{"compound": "Na₂AlH₅", "space_group": "P4/mmm", "system": "+3.6% (110) biaxial strain, out-of-plane dimension fixed", "method": "r2SCAN+rVV10", "calculated band gap [eV]": 2.3}
{"compound": "Sr₅N₂Se₂", "space_group": "C2/m", "system": "at 6 GPa", "method": "DFT (LDA)", "calculated band gap [eV]": 0.8}